{"compound": "Si(111) surface with each topmost Si atom capped by one CH3", "system": "F atom (in ClF, which has no bond to the surface; bonded to Cl) of reacted ClF3 (split into ClF (with no bond to the surface), CH3F (with CH3 from the slab, with no bond to the surface) and F (on Si)), adsorption density 0.87 nm⁻²", "method": "r2SCAN ΔSCF on r2SCAN+rVV10 geometries", "remark": "not checked against measurements; other products may be lower", "initial-state contribution to the F 1s core-level shift relative to F bonded to Cl in gaseous ClF3, a mean over 3 such atoms [eV]": -0.67}